Y2Sb in P4/nmm by r2SCAN+rVV10 => bulk modulus 66 GPa
HfCrGa2 in Pnma by DFT-r2SCAN => g(EF) 0.45 per eV per atom
BaGaAs in P3m1 by r2SCAN+rVV10 => electric field gradient Vzz at Ba 2.57 ×10²¹ V/m², ηQ(Ba) 0.00, Ba quadrupolar coupling constant CQ (absolute value) 14.6 MHz, Ba NQR frequency ν_NQR (highest line) 7.32 MHz, electric field gradient Vzz at Ga -5.01 ×10²¹ V/m², ηQ(Ga) 0.00
TiNb12In3 in Pmmm by DFT-r2SCAN => partial DOS of Ti 3d states at EF per eV and Ti atom 1.12, partial DOS of Nb 4d states at EF per eV and Nb atom 1.30, partial DOS of In 5s states at EF per eV and In atom 0.031, partial DOS of In 5p states at EF per eV and In atom 0.35
K2TiTeSe2 in Cmcm by r2SCAN+rVV10 => mean net atomic charge of K from Bader analysis 0.82 e, mean net atomic charge of Ti from Bader analysis 1.65 e, mean net atomic charge of Te from Bader analysis -1.07 e, mean net atomic charge of Se from Bader analysis -1.11 e
Sr2RhIrO6 in C2/m by DFT-r2SCAN => C44 69.0 GPa, C55 77.4 GPa, C66 89.8 GPa, C15 2.8 GPa, C25 3.1 GPa, C35 1.7 GPa
Sr3Pt2P3 in Cmcm by DFT-r2SCAN => unscreened plasma frequency 2.54 eV, square root of the mean-square Fermi velocity 4.48 ×10⁵ m/s, ρ·λ 38.7 ×10⁻¹⁶ Ω m², lowest plasma frequency ωp 1.24 eV, Drude plasma energy (maximum over directions) 4.03 eV, ρ0λ along the best axis 17.3 ×10⁻¹⁶ Ω m²
Na4PdGeO6 in C2 by DFT-r2SCAN => effective mass of electrons 4.10 m0
Y2RhIn in P4/mmm by DFT-r2SCAN => interband part of Im ε(ω) at a photon energy of 3 eV 13, interband part of Im ε(ω) at a photon energy of 5 eV 9.9
LaAuAl5 in P4/mmm by DFT-r2SCAN => volume-normalized absorption cross section of a small nanosphere in water (400–700 nm) 12 μm²/μm³, volume-normalized absorption cross section of a small nanosphere in water (700–1350 nm) 4.9 μm²/μm³
ZnV2O6 in P-1 by DFT-r2SCAN => E(VB) − E(VB−1) 0.00 eV
CaZnFe(AsO4)2(O2) in P-1 by r2SCAN+U => C11 157 GPa, C12 52.5 GPa, C13 49.7 GPa, C22 154 GPa, C23 47.3 GPa, C33 72.6 GPa